First-principles data

At the PBEsol level, hexagonal Zr4AlN3 (P6_3/mmc, no. 194) (constrained to the Ti4AlN3 lattice) shows an average DOS within approximately ±0.4 eV of the Fermi level of 0.215 states/eV per atom.
At the PBE level, Zn3S2Se (P3m1) (+2.4% biaxial strain in the (11-20) plane, other dimensions held) shows a nearest-neighbor distance averaged over all atoms of 2.415 Å, a minimum first-shell coordination distance d_min of Se of 2.471 Å and a longest Se bond length in the first coordination shell of 2.532 Å.
According to PBEsol, MoW2N3 (P-62c) (+2% biaxial strain in the (11-20) plane, other dimensions held) has a nearest-neighbor distance averaged over all atoms of 2.120 Å, a minimum first-shell coordination distance d_min of N of 2.115 Å and a longest N bond length in the first coordination shell of 2.394 Å.
At the PBEsol level, trigonal HgTe (P3_221, no. 154) shows a bulk modulus K of 32 GPa. In the lab, HgTe (F-43m) shows a bulk modulus of 47.59 GPa.
According to mBJ, In4PAs2Sb (Pm) has a calculated energy gap of 0.56 eV.
According to r2SCAN, orthorhombic Sr2Mn2O5 (Pbam, no. 55) ((010) plane strained biaxially by +1.5%) (remark: not the ground state) has a total magnetic moment per atom of 0.89 μB/atom.
At the PET-OMat-S (machine-learned potential) level, tetragonal Cs3TaO8 (I-42m, no. 121) ((110) plane strained biaxially by +3%) shows a volume per atom of 20.7 Å^3/atom.
According to r2SCAN, HfZr3O8 (Amm2) (+1% biaxial strain in the (010) plane) has a volume per atom of 11.4 Å^3/atom.
According to PBE, monoclinic InAg7O4 (P2/m, no. 10) has a volume per atom of 19.2 Å^3/atom.
At the RPBE level, 19H-SiC (P3m1, no. 156) ((10-10) plane strained biaxially by +1%) shows a calculated energy gap of 1.88 eV. Experiment gives unstrained SiC (6H, P63mc) a band gap of 3.0 eV (300 K).
According to r2SCAN+D3(BJ), trigonal ordered SnS0.5Se1.5 (P-3m1, no. 164) (constrained to the Mo2SSe3 lattice) has a nearest-neighbor distance averaged over all atoms of 2.643 Å and a mean distance d_avg of the 6 nearest atoms from the Sn site of 2.660 Å.
At the SevenNet-0 (machine-learned potential) level, tetragonal GeLaYO4 (I4mm, no. 107) shows a C11 of 170.5 GPa, a C12 of 66.34 GPa, a C13 of 5.31 GPa, a C33 of 124.1 GPa and a C44 of -50.03 GPa.
At the PBEsol level, hexagonal MnZnO2 (P-6m2, no. 187) (remark: not the ground state) shows an E_f of -1.30 eV per atom.
According to MACE-MPA-0 (machine-learned potential), cubic RbOs2Se6 (Fd-3m, no. 227) has a bulk modulus K of 38 GPa.
At the optB88-vdW level, trigonal BaMg2P2 (P-3m1, no. 164) ((0001) plane strained biaxially by +0.75%) shows a calculated E_g (direct) of 1.835 eV.
At the PET-OMAD-S (machine-learned potential) level, cubic Sn (Pm-3m, no. 221) (1 GPa) shows a bulk modulus K of 50 GPa. As measured, Sn (I41/amd) at ambient pressure has a bulk modulus of 52 GPa.
At the MACE-MPA-0 (machine-learned potential) level, monoclinic GeSi11 (Cm, no. 8) ((001) plane strained biaxially by -2.4%) shows a strain energy of 12.08 meV atom⁻¹ and an average in-plane normal stress (+ tensile, − compressive) of -3.891 GPa.
According to PBE, tetragonal ordered W0.75Mo0.25O3 (P4, no. 75) (under uniaxial strain of -2% in the [001] direction) has a strain energy of 1.982 meV atom⁻¹ and a σ (uniaxial, tension positive) of -2.837 GPa.
According to PBEsol, monoclinic Hf3VO8 (C2/m, no. 12) has an a-axis length of 9.453 Å, a lattice constant b of 6.276 Å, a lattice parameter c of 4.760 Å, a density ρ of 8.401 g/cm³, a nearest-neighbor distance averaged over all atoms of 1.990 Å and a lattice parameter β (conventional cell) of 90.20 degrees.
According to HSE06, rhombohedral Ga6PAs4Sb (R3, no. 146) has a calculated E_g (direct) of 0.983 eV.
At the rSCAN level, tetragonal C3Si (P-4m2, no. 115) ((001) plane strained biaxially by -2%) shows a strain energy of 13.46 meV atom⁻¹ and an average in-plane normal stress (+ tensile, − compressive) of -13.86 GPa.
According to PBE, orthorhombic CsPbSnBr5 (Fmmm, no. 69) has a density ρ of 4.790 g/cm³, a nearest-neighbor distance averaged over all atoms of 3.005 Å, an a-axis length of 12.13 Å, a lattice constant b of 12.16 Å, a lattice parameter c of 16.15 Å and an average Br-site bond length (first coordination sphere) of 3.004 Å.
At the HSE06@PBE level, monoclinic GeSi5 (P2/m, no. 10) (1 GPa) shows a calculated E_g (direct) of 1.217 eV.
At the PBEsol level, CsCl-type CuZr ((111) plane strained biaxially by +2%) shows an average DOS within approximately ±0.2 eV of the Fermi level of 1.380 states/eV per atom, an average band velocity magnitude at E_F of 2.966 10⁵ m/s, a strain energy of 7.502 meV atom⁻¹ and an average in-plane normal stress (+ tensile, − compressive) of 3.768 GPa.
According to LDA, TaAsBr (P-6m2) (on the lattice of TaAsI) has a calculated energy gap of 0.00 eV.
According to r2SCAN, alpha-Ti (P6_3/mmc, no. 194) (+5.4% [0001]/[1-100] shear strain) has a min. optical phonon freq. at Γ (imag. as negative) of 137.7 cm-1.
At the PBEsol level, VP2 (P6/mmm) (remark: doubtful) shows an average band velocity magnitude at E_F of 4.673 10⁵ m/s.
According to PBEsol, orthorhombic ordered Mg0.4Hg0.6Te (Imm2, no. 44) has an a-axis length of 4.612 Å, a lattice constant b of 22.97 Å, a lattice parameter c of 6.438 Å, a density ρ of 6.273 g/cm³, a nearest-neighbor distance averaged over all atoms of 2.798 Å and a minimum first-shell coordination distance d_min of Te of 2.786 Å.
At the PBE level, tetragonal ordered CsSn0.5Ge0.5Cl3 (P4/m, no. 83) shows a calculated E_g (direct) of 0.579 eV.
According to LDA, tetragonal MgLa2Ge2 (P4/mbm, no. 127) (under uniaxial strain of -3% in the [110] direction) has an average DOS within approximately ±0.2 eV of the Fermi level of 0.410 states/eV per atom.
According to LDA, orthorhombic ordered W0.5Mo0.5O3 (Imma, no. 74) has a volume per atom of 13.6 Å^3/atom.
At the PBE level, monoclinic ordered TiSi0.875Ge0.125 (P2/m, no. 10) (under uniaxial strain of +2.4% in the [100] direction) shows a volume per atom of 15.0 Å^3/atom.